First-principles data

When trigonal BaMg5Sb4 in P-3m1 is calculated with HSEsol, the calculated least direct gap is 1.69 eV, the density is 4.35 g/cm³ and the energy above competing phases is 7 meV/atom.
We ran DFT-HSE06 on tetragonal Li2Be(NH2)4 in I-42m and found that its calculated least direct gap is 4.71 eV and its density is 1.27 g/cm³.
We ran DFT-HSE06 on monoclinic Li2Au2P2S6 in C2/m and found that its calculated least direct gap is 3.28 eV.
When monoclinic Cu(OH)F in P2_1/c is calculated with DFT-HSE06, the calculated least direct gap is 3.91 eV.
When tetragonal Be3P2 in I4_1/acd is calculated with HSEsol, the calculated least direct gap is 1.35 eV, the density is 2.28 g/cm³ and the energy above competing phases is -88 meV/atom. In experiments on it, the density is 2.23 g/cm³ (tetragonal).
We ran DFT-HSE06 on Cs2PtTe2 in Immm and found that its calculated least direct gap is 2.33 eV.
When orthorhombic CaRhF7 in Imma is calculated with DFT-HSE06, the calculated least direct gap is 2.17 eV.
When rhombohedral RbLa2AgSe4 in R-3m is calculated with DFT-HSE06, the calculated least direct gap is 2.99 eV.
When orthorhombic VP2O7 in Fdd2 is calculated with DFT-PBE, the calculated least direct gap is 1.46 eV.
When rhombohedral RbInBr2 in R-3m is calculated with DFT-HSE06, the calculated least direct gap is 3.52 eV.
We ran DFT-HSE06 on tetragonal Na2PtH3 in P4/mmm and found that its calculated least direct gap is 1.85 eV and its density is 4.40 g/cm³.
We ran DFT-HSE06 on hexagonal CaMoN2 in P6_3mc and found that its calculated least direct gap is 1.67 eV.
When tetragonal NaLuW2O8 in I-4m2 is calculated with DFT-HSE06, the calculated least direct gap is 5.60 eV.
We ran HSE06+D3 on C3H3S2I in P-1 and found that its calculated least direct gap is 2.20 eV and its density is 2.55 g/cm³.
We ran DFT-r2SCAN on TlAgF6 in C2 and found that its calculated least direct gap is 0.71 eV.
When rhombohedral ordered Mg0.5Hg0.5O in R-3m is calculated with DFT-HSE06, the calculated least direct gap is 3.68 eV.
When trigonal RbSc(SeO4)2 in P-3 is calculated with DFT-HSE06, the calculated least direct gap is 6.33 eV.
We ran DFT-PBE on tetragonal KLiSe in P4/nmm and found that its calculated least direct gap is 2.55 eV.
We ran DFT-PBE on orthorhombic Rb2PtTe2 in Immm and found that its calculated least direct gap is 1.33 eV.
When RbLi4F5 in Cmmm is calculated with r2SCAN0, the calculated least direct gap is 10.98 eV, the density is 3.20 g/cm³ and the energy above competing phases is 41 meV/atom.
We ran DFT-HSE06 on half-Heusler LiGaSi and found that its calculated least direct gap is 2.14 eV.
When tetragonal MgThSnBr8 in I-4 is calculated with DFT-HSE06, the calculated least direct gap is 4.15 eV.
We ran DFT-HSE06 on rhombohedral CsTl4Br3Cl2 in R-3m and found that its calculated least direct gap is 3.33 eV.
We ran DFT-r2SCAN on hexagonal SrIn2P2 in P6_3/mmc and found that its calculated least direct gap is 0.73 eV.